Simulation summary

[DFT (r2SCAN)] As2 Ga1 S3 Sc6 (space group C2/m, monoclinic) (remark: metallic, and in good metals electrons carry most of the heat): ratio of bulk modulus to shear modulus = 1.55, longitudinal sound velocity = 6.33 km s⁻¹, shear-wave speed c_s = 3.73 km s⁻¹, average acoustic velocity = 4.13 km s⁻¹, Debye temperature (Θ_D) = 459 K, minimum lattice contribution to the thermal conductivity = 1.1 W m-1 K-1